First-principles data

## (1 0 1) NdNi2Si2 surface [I4/mmm], terminated by Si over Ni
r2SCAN results
surface formation energy: 1.70 J/m²

## (1 0 1) Sr2SiO3Cl2 surface [I4/m], terminated by Sr over OCl
r2SCAN results
surface formation energy: 0.63 J/m²

## CaReO4Cl·2H2O [Cmcm], (110) surface, ending in O over Cl
r2SCAN results
surface formation energy: 0.36 J/m²

## (0 0 1) YbPd2Si2 surface [I4/mmm], terminated by a half-occupied layer of Yb over Si
r2SCAN results
surface formation energy: 1.64 J/m²